Calculated properties

When the (101) facet of Al5CoIr4 in P4/mmm (11.6 Å thick film) is calculated with DFT-HSE06 (remark: doubtful: it includes the strain energy of another functional's geometry), the specific surface energy is 3.13 J/m^2.
We ran DFT-PBEsol on K2BF6 in Cm and found that its E_f is -2.57 eV atom⁻¹.
When the (10-10) facet of PbZnYb in P6_3mc (16.3 Å thick film) is calculated with DFT-r2SCAN, the computed VBM–CBM gap is 0.00 eV.
We ran DFT-PBEsol on Hf replacing Li in LiNbO3-type lithium tantalate (site fraction 1/8) and found that its a-axis lattice constant is 5.193 Å, its cell length c is 13.88 Å, its avg. dopant–NN distance (6 neighbors) is 2.130 Å and its relative change in mean atomic volume is 2.900 %.
When the (100) surface of ZrMoO4 in Cmmm (10.0 Å film) is calculated with DFT-PBEsol, the N(E) within ~0.2 eV of E_F is 0.431 states/eV per atom, the spin polarisation of the electronic states near the Fermi level is 85.36 % and the highest spin moment of any atom is 1.294 μB.
When the (100) surface of Cu3Sn in I4/mmm (9.6 Å film) is calculated with MS-PBEl (remark: doubtful: it includes the strain energy of another functional's geometry), the specific surface energy is 1.09 J/m^2.
When a neutral Be-site vacancy in TiBe in Pm-3m (supercell size: 64 atoms, chemical potential limit: Be-rich) is calculated with PET-OMat-S+D3(BJ) (machine-learned potential), the energy of formation is 1.51 eV.
When the (100) facet of VNbB in I4/mmm (6.6 Å thick film) is calculated with DFT-r2SCAN, the WF is 3.84 eV.
We ran DFT-r2SCAN on Zr replacing Sn in fluorite-type Sn2Pt (site fraction 1/16) (remark: doubtful) and found that its energy of substitution is -1.57 eV.
We ran PET-MAD-S 1.6 (machine-learned potential) on W4Ta2Ti in C2/m and found that its minimum optical phonon frequency ω_min at the Γ point (imaginary modes negative) is 94.92 1/cm.
When the (100) surface of Rh3GeBi2 in Cmc21 (11.6 Å film) is calculated with HISS, the WF is 4.55 eV.
When Cd2Gd in P6/mmm is calculated with PBEsol+SOC, the N(E) within ~0.4 eV of E_F is 1.419 states/eV per atom, the highest spin moment of any atom is 6.852 μB and the maximum absolute m_orb over all atomic sites is 0.096 μB.
We ran DFT-HSE06 on a (100)-cut slab of ZnAu2MgBa (approx. thickness 9 Å, Pd instead of the outermost Au) and found that its WF is 3.21 eV.
When RhIr8 in I4/mmm is calculated with DFT-r2SCAN, the a-axis lattice constant is 8.142 Å, the cell length c is 3.841 Å, the calculated density is 21.40 g/cm³, the mean nearest-neighbour (NN) spacing is 2.704 Å and the shortest interatomic distance is 2.700 Å.
We ran DFT-r2SCAN on Si replacing Sb (6-fold site) in a sheet of Bi2Sb2S3Se3 (site fraction 1/12) (remark: doubtful) and found that its M_tot per cell is 1 μB.
We ran PET-OMat-S (machine-learned potential) on Cu2Ca2SrBaN2 in Amm2 and found that its bulk elastic modulus is 42 GPa.
When the (010) facet of Al2Ti in Pmmn (3.7 Å thick film) is calculated with DFT-r2SCAN, the mean nearest-neighbour (NN) spacing is 2.665 Å, the film thickness measured between the outermost atomic centers is 2.185 Å and the shortest interatomic distance is 2.637 Å.
When Mo replacing Al in L12 titanium trialuminide (site fraction 1/24) is calculated with DFT-r2SCAN, the energy of substitution is -0.14 eV.
We ran DFT-r2SCAN on the (11-20) surface of La2Pd2SiAs in P-6m2 (10.7 Å film) and found that its mean nearest-neighbour (NN) spacing is 2.663 Å, its film thickness measured between the outermost atomic centers is 9.048 Å and its shortest interatomic distance is 2.411 Å.
When Zr replacing Ti in SnZn5Ti2 in Pbam (site fraction 1/8) is calculated with DFT-PBEsol, the N(E) within ~0.4 eV of E_F is 0.417 states/eV per atom.
When HgPbSnO2Cl2 in Cm is calculated with MS1, the volume per atom is 22.7 Å^3/atom.
When germanium(IV) sulfide (GeS2) in Pc is calculated with DFT-HSE06, the computed maximum gap around the Fermi energy is 3.639 eV and the computed HOMO-LUMO energy gap ΔE_HL is 3.639 eV. When GeS2 (phase not stated) is measured, the band gap is 3.4 eV.
We ran optB88-vdW on the (110) surface of Zr5TiZn4 in P4/mmm (6.9 Å film) (remark: doubtful: it includes the strain energy of another functional's geometry) and found that its specific surface energy is 1.72 J/m^2.
We ran DFT-HSE06 on the (010) surface of K2PbSeTe in P21/m (9.0 Å film) and found that its mean nearest-neighbour (NN) spacing is 3.037 Å, its film thickness measured between the outermost atomic centers is 7.746 Å and its shortest interatomic distance is 2.756 Å.